Calculated properties

Q: What does r2SCAN give for Fe(i) in hexagonal titanium silicide (Ti5Si3) (No. 193)?
A: The local magnetic moment on Fe is 0 μ_B, the relaxation volume is 9.5 Å^3, the shortest Fe-Ti interatomic distance is 2.06 Å and the shortest Fe-Si interatomic distance is 2.67 Å.